formula	space group	system	method	remark	result
HfSnS4	P3m1	As substituting for S (site 4 of 4), 6.25% As	LDA	doubtful	net μ_spin per cell 0.246 μ_B; maximum local spin moment 0.048 μ_B
rutile NiF2	P42/mnm	neutral F interstitial, 24-atom cell	PBEsol+U	-	net μ_spin per cell 1 μ_B; maximum local spin moment 2.073 μ_B
Sn3HfS8	R-3m, rhombohedral	point defect Bi_S (next to 3 Sn), substituted fraction x = 1/32	r2SCAN+D3(BJ)-ATM	doubtful	net μ_spin per cell 0.500 μ_B; maximum local spin moment 0.032 μ_B
indium monotelluride	P63/mmc, hexagonal	point defect As_Te, x_As = 6.25%	PBE+D3(BJ)	doubtful: the moment doesn't fit the electron count, so bands are partly filled on this k-mesh	net μ_spin per cell 0.534 μ_B; maximum local spin moment 0.033 μ_B
hexagonal lanthana	P-3m1, trigonal	point defect N_O (6-fold site), substituted fraction x = 1/18	PBE	-	net μ_spin per cell 1 μ_B
carbon dioxide	P3121, trigonal	point defect B_C, substituted fraction x = 1/18	PBEsol	-	net μ_spin per cell 0.916 μ_B; maximum local spin moment 0.067 μ_B
ordered Sn1.5Si1.5N4	Pm, monoclinic	point defect B_Si (site 1 of 3), substituted fraction x = 1/6	r2SCAN	-	net μ_spin per cell 1 μ_B; maximum local spin moment 0.254 μ_B
ZnCdSeTe	R3m, rhombohedral	neutral point defect Zn_Te, simulation box of 28 atoms	PBE	doubtful: the moment doesn't fit the electron count, so bands are partly filled on this k-mesh	net μ_spin per cell 0.978 μ_B; maximum local spin moment 0.080 μ_B
ordered Hf0.75Zr0.25S2	C2/m, monoclinic	neutral point defect V_S (site 4 of 4), simulation box of 24 atoms	PBE	doubtful: the moment doesn't fit the electron count, so bands are partly filled on this k-mesh	net μ_spin per cell 1.762 μ_B; maximum local spin moment 0.571 μ_B
zinc-blende aluminum arsenide	-	neutral point defect V_Al, simulation box of 54 atoms	PBE	doubtful: the moment doesn't fit the electron count, so bands are partly filled on this k-mesh	net μ_spin per cell 1.25 μ_B; maximum local spin moment 0.110 μ_B
InSc2YN4	I-4m2, tetragonal	point defect Zn_In, (001)-oriented, in-plane biaxial strain of -0.75%, 1 of 5 sites doped	PBEsol	doubtful	net μ_spin per cell 0.407 μ_B; maximum local spin moment 0.043 μ_B
ordered Mg0.4Zn0.6S	R3m, rhombohedral	point defect In_Mg (site 2 of 2), substituted fraction x = 1/8	PBEsol	doubtful: the moment doesn't fit the electron count, so bands are partly filled on this k-mesh	net μ_spin per cell 0.714 μ_B; maximum local spin moment 0.112 μ_B
zinc silicon nitride	P3m1, trigonal	neutral point defect V_N (next to 1 Si), simulation box of 36 atoms	PBE	-	net μ_spin per cell 1 μ_B; maximum local spin moment 0.091 μ_B
orthorhombic tridymite (silica)	C2221, orthorhombic	neutral point defect V_Si, simulation box of 36 atoms	vdW-DF-C09	-	net μ_spin per cell 2 μ_B; maximum local spin moment 0.792 μ_B
indium phosphide	I-4m2, tetragonal	point defect Pb_In, (001)-oriented, in-plane biaxial strain of -0.5%, 1 of 16 sites doped	PBE	doubtful	net μ_spin per cell 0.499 μ_B; maximum local spin moment 0.055 μ_B
cristobalite-type BPO4	I-4	Hg substituting for B, 1 in 8	PBEsol	-	net μ_spin per cell 1 μ_B; maximum local spin moment 0.193 μ_B
GeSn3PO7	Pmm2	far pair	PBEsol	doubtful: the moment doesn't fit the electron count, so bands are partly filled on this k-mesh	net μ_spin per cell 1.881 μ_B; maximum local spin moment 0.291 μ_B
InGaAl2O6	R3	Pb substituting for Al (site 2 of 2), 1 in 8	PBE	-	net μ_spin per cell 0.926 μ_B; maximum local spin moment 0.232 μ_B
AlInScN3	P3m1, trigonal	neutral point defect V_N (next to 3 In and 3 Sc), simulation box of 24 atoms	r2SCAN	-	net μ_spin per cell 1 μ_B; maximum local spin moment 0.156 μ_B
MgZnSiO4	Imma	In substituting for Si, 1 in 8	r2SCAN	-	net μ_spin per cell 0.999 μ_B; maximum local spin moment 0.056 μ_B
ordered WS1.5Se0.5	P3m1, trigonal	neutral point defect V_W (site 2 of 4), simulation box of 36 atoms	PBE+D3(BJ)	-	net μ_spin per cell 0.092 μ_B; maximum local spin moment 0.015 μ_B
calcite BLuO₃	R3̄c	zinc-on-boron substitution, 25% Zn doping	revPBE	doubtful	net μ_spin per cell 1 μ_B
TiSn2GeSe8	P-4, tetragonal	point defect Ga_Sn, substituted fraction x = 1/4	PBE	-	net μ_spin per cell 0.990 μ_B; maximum local spin moment 0.115 μ_B
In3GaSe3S	P3m1	Hg substituting for Ga, 1 in 4	LDA	doubtful	net μ_spin per cell 0.000 μ_B; maximum local spin moment 0.000 μ_B